At the DFT (PBEsol) level, zinc- and zirconium-codoped wurtzite AlN, with 8.33% and 8.33% of cation sites occupied, respectively ((0001) epitaxial film, -3% biaxial strain, alloy modeled by one Al₄₀Zn₄Zr₄N₄₈ SQS) (remark: the same calculation in r2SCAN+rVV10 missed its lab check) shows a k_t² of 4.3 %.
At the HSE06 hybrid DFT level, V_O near the orthorhombic Hf₀.₅Zr₀.₅O₂(100)/amorphous SiO₂ interface (depth 4.5 Å into o-Hf₀.₅Zr₀.₅O₂ measured from interface 2, 1 Hf + 2 Zr coordination) (remark: one site in one model; this method missed its lab check; includes rebonding) shows a vertical level above valence band of orthorhombic Hf0.5Zr0.5O2 (charge +2 to +1) of 4.86 eV, an E_rel (q: +2 → +1, after the vertical transition) of 1.19 eV, a vertical level above valence band of orthorhombic Hf0.5Zr0.5O2 (charge +1 to +2) of 2.31 eV, an E_rel (q: +1 → +2, after the vertical transition) of 1.35 eV and a mass-weighted distortion ΔQ (+2/+1) of 11.4 amu^½ Å.
At the B2GP-PLYP-D3(BJ)//ωB97X-D3(BJ) level, the dissociative attachment process e + IrO₂ → O⁻ + IrO in the gas phase (remark: not checked against measurements; includes a large, rough spin-orbit shift; a ground state's spin is unsure) shows a reaction threshold energy from thermochemistry at 0 K of 4.40 eV.
At the HSE06 hybrid DFT level, a Si dangling bond (backed by three O) near the interface of SiO2 on Si0.75Ge0.25(001) strained to Si (3.6 Å into the amorphous SiO2 from interface 2, total charge 0, reaction: Si-H + H′2 → Si-H′ + HH′) (remark: one path at one site in one model; this method missed its lab check) shows an Ea (forward) of 2.34 eV, a reverse reaction barrier of 2.70 eV and an energy change of the reaction (products minus reactants) of -0.35 eV.